First-principles data

DFT-r2SCAN gives hexagonal Li3Sb (P63/mmc) an electron effective mass m* of 0.29 m_0.
DFT-PBE predicts that Na2SeO (P31m) has an electron effective mass m* of 0.41 m_0.
DFT-PBE gives ordered W0.5Mo0.5Te2 (P-6m2) an electron effective mass m* of 0.49 m_0.
DFT-r2SCAN gives Cd2O7V2 (C2/m) an electron effective mass m* of 1.53 m_0.
DFT (LDA) predicts that h-BN (ε_biax = -2.25% in the (0001) plane, all other strains zero) has an electron effective mass m* of 0.51 m_0.
DFT-PBEsol predicts that Al2GaIn4P7 (R3m) (under 2 GPa pressure) has an electron effective mass m* of 0.13 m_0.
DFT-r2SCAN gives AlLa2O6Sc (I4/m) (under biaxial strain of +2% in the (001) plane) an electron effective mass m* of 0.72 m_0.
DFT-PBE gives Al2GaIn2N5 (Cm) an electron effective mass m* of 0.15 m_0.
RPBE predicts that BaO3Ti (Amm2) has an electron effective mass m* of 1.04 m_0. When BaO3Ti (P4mm) is measured, the electron mass is 6.5 m_e.
DFT-PBE gives ordered In0.25Ga0.75N (P3m1) (ε = -2.4% along [0001], all other strain components zero) an electron effective mass m* of 0.11 m_0.
r2SCAN+D3(BJ) gives Al3As2Sb (P3m1) (under biaxial strain of -1% in the (0001) plane) an electron effective mass m* of 0.40 m_0.
DFT-PBE predicts that Al2BN4Sc (P3m1) has an electron effective mass m* of 0.80 m_0.
DFT-PBEsol predicts that GeO6SiZr (P2) (at the lattice parameters of TiGeSiO6) has an electron effective mass m* of 0.61 m_0.
LDA+U predicts that Sr2HfSnO6 (I4/m) has an electron effective mass m* of 0.37 m_0.
DFT-PBE gives wurtzite MgTe (under biaxial strain of -0.75% in the (0001) plane) an electron effective mass m* of 0.17 m_0.
DFT-r2SCAN gives Sr2AlTaO6 (P4/mmm) (remark: doubtful) an electron effective mass m* of 0.43 m_0.
LAK gives Al2B4N3P3 (Amm2) an electron effective mass m* of 0.65 m_0.
DFT-PBEsol gives HfMoO5 (Pm) (under biaxial strain of +0.75% in the (001) plane) (remark: doubtful) an electron effective mass m* of 0.88 m_0.
vdW-DF gives Sc3GaO6 (R3) an electron effective mass m* of 1.91 m_0.
r2SCAN+D3(BJ)-ATM gives Cu2S (P43212) (-0.5% uniaxial strain along [110]) an electron effective mass m* of 0.29 m_0.
DFT-PBEsol gives GeSiO2S2 (C2) (+1.5% shear strain between [010] and [100]) (remark: doubtful) an electron effective mass m* of 0.94 m_0.
DFT-r2SCAN predicts that CCsNS (Pnma) has an electron effective mass m* of 0.87 m_0.
mBJ gives NbSe5Ta (Cm) an electron effective mass m* of 1.01 m_0.
AM05 predicts that ordered Mg0.2Zn0.8O (Cm) has an electron effective mass m* of 0.19 m_0.